Calculated properties

formula, symmetry, case, theory, remark, surface formation energy [J m-2]
orthorhombic HgTa2O6(110) slab, "Pbcn, orthorhombic", -, r2SCAN+rVV10, perhaps lowered by a distortion, 0.95
monoclinic Sc6O5(20-1) slab, "C2/m, monoclinic", -, r2SCAN+rVV10, -, 1.57
trigonal Zr6O2N(10-11) slab, "P-31m, trigonal", -, DFT (r2SCAN), -, 1.96
ZnCr2O4, Fd-3m, (100) surface, r2SCAN+U, -, 1.81
rhombohedral V4Ru5Zn(0001) slab, "R-3m, rhombohedral", -, DFT (r2SCAN), -, 2.38
triclinic AgMg4Ti5O16(001) slab, "P1, triclinic", -, DFT (r2SCAN), may be polar, 0.89
hexagonal ZrNbGa(0001) slab, "P6_3/mmc, hexagonal", -, r2SCAN+rVV10, -, 2.40
Sc2CoAgSn2, Pmc21, (001) surface, r2SCAN+rVV10, -, 1.47
monoclinic Ca3CoC4(311) slab, "C2/m, monoclinic", spin polarisation off, DFT (r2SCAN), -, 0.97
Cs2PbTe3, Pnma, (013) surface, r2SCAN+rVV10, -, 0.24
monoclinic Ca2Mn3O8(110) slab, "C2/m, monoclinic", -, r2SCAN+U, -, 1.20
hexagonal SrIn3(10-10) slab, "P6_3/mmc, hexagonal", -, DFT (r2SCAN), -, 0.49